Computed values

We ran PBEsol ΔSCF on r²SCAN+rVV10 geometries on a surface Au atom (bonded to 9 Au, and to Al of the adsorbate; 0.1 Å above the adsorbate-free surface's top heavy atom; one of 2 alike) beside the adsorbed product of the step AlMe3 → AlMe2* + Me* on uncovered (111) face of gold (at a coverage of 0.86/nm²) (remark: its lab check passed, but had no case like this; the real surface's full reconstruction is left out; the product may have lower forms) and found that its Au 4f7/2 core-level binding energy (CLBE, Fermi-level reference, aligned to one measured peak) is 83.94 eV and its E_B(Au 4f7/2) − E_B(substrate Au 4f7/2) is -0.01 eV.